compound & space group & method & modulus of rigidity [GPa] & tensile modulus [GPa] \\
\hline
Sr3Ni2H9 & I4/mmm & r²SCAN & 44 & 108 \\
Ba3 P6 Si4 & No. 11 & r²SCAN & 34 & 85.7 \\
DyThNi4 & Pmmm & r²SCAN & 17.4 & 49.9 \\
WSi & P213 & r²SCAN & 143 & 359 \\
A15 Mo3Ge & - & r²SCAN & 127 & 327 \\
Ge2 Mn2 Th1 & No. 139 & r²SCAN & 64 & 158 \\
Br2 Co4 Mg1 O12 Te4 & No. 15 & r²SCAN+U+rVV10 & 24 & 61 \\
Al1 Cs3 Te3 & No. 14 & r²SCAN+rVV10 & 6 & 15 \\